We ran MS0 on the (100) surface of In3GaAl2N6 (space group C2) (5.0 Å film) and found that its VBM depth below vacuum is 5.12 eV. When the (010) surface plane of CsMgTe2Tl (space group C2/m, monoclinic) (9.4 Å film) is calculated with HSEsol, the VBM depth below vacuum is 4.71 eV. We ran DFT (r2SCAN) on the (110) surface plane of AtFr (space group Pm-3m, cubic) (16.5 Å film) and found that its VBM depth below vacuum is 4.92 eV. When the (100) surface plane of H2Sr2Te (space group I4/mmm, tetragonal) (12.3 Å film) is calculated with hybrid DFT (HSE06), the VBM depth below vacuum is 2.67 eV.